Simulation summary

compound & symmetry & theory & states at the Fermi level [per eV per atom] \\
\hline
LaNi$_3$Ge$_2$ & P6$_3$/mmc & DFT (r2SCAN) & 0.58 \\